Calculated properties

Compound; Space group; Case; Method; Electron effective mass m* [m0]
Tl2TeCl6; Fm-3m; +2% uniaxial strain along [001]; GGA-PBE; 0.45
Sc2Hf2O5Se2; I4/mmm; at 4 GPa; r2SCAN+rVV10; 0.59
tetragonal BaCuSeF; #129; -; DFT-LDA; 0.41
monoclinic ordered Mg0.375Zn0.625S0.125Se0.875; #6; (010) biaxial strain, ε∥ = +3%, ε⊥ = 0; GGA-PBE; 0.13